Computed values

Pb-doped InAs (F-43m, 2.8×10²⁰ cm⁻³, 1.56% of In sites substituted) (periodic impurity array (q = 0), undoped r2SCAN+rVV10 latt. params., w/o SOC) was studied in TASK on r²SCAN geometries (remark: the same calculation in HSE06 missed its lab check; dopant states pin the Fermi level, so the carrier count is an estimate), where its Moss–Burstein shift from rigid-band filling of the pure host to the same electron concentration equals 0.509 eV, its optical effective mass of the undoped host in the rigid-band approximation at the same electron concentration equals 0.105 m_e and its bare plasma frequency ωp of the pristine host under rigid-band n-type doping to the same carrier density equals 0.605 eV. ZnSe:I (F-43m, N_I = 3.4×10²⁰ cm⁻³, 1.56% of Se sites) (neutral dopants in a periodic supercell, undoped r2SCAN lattice parameters, without SOC) was studied in LAK on r²SCAN geometries (remark: the same calculation in HSE06 missed its lab check), where its Moss–Burstein shift from rigid-band filling of the pure host to the same electron concentration equals 0.876 eV, its optical effective mass of the undoped host in the rigid-band approximation at the same electron concentration equals 0.312 m_e and its bare plasma frequency ωp of the pristine host under rigid-band n-type doping to the same carrier density equals 1.23 eV. Sb-doped 2H-MoTe2 (P63/mmc) with 2.08% of Te sites substituted (5.4×10²⁰ cm⁻³) (layered bulk, periodic dopants (q = 0), undoped r2SCAN+rVV10 cell, w/o SOC) was studied in TASK on r²SCAN+rVV10 geometries (remark: the same calculation in HSE06 missed its lab check; the sampled k-points may miss some valleys), where its increase in the optical gap ΔEg,opt equals 0.009 eV. P6_3mc ZnO with a substitutional Ge_Zn concentration of 8.8×10²⁰ cm⁻³ (2.08% of Zn sites) (without spin-orbit coupling, r2SCAN cell size and shape kept as before doping, periodically spaced neutral dopants, local point group 3m) was studied in DFT-r2SCAN (remark: the same calculation in HSE06 missed its lab check), where its Moss–Burstein shift from rigid-band filling of the pure host to the same electron concentration equals 1.648 eV, its optical effective mass of the undoped host in the rigid-band approximation at the same electron concentration equals 0.523 m_e and its bare plasma frequency ωp of the pristine host under rigid-band n-type doping to the same carrier density equals 2.16 eV.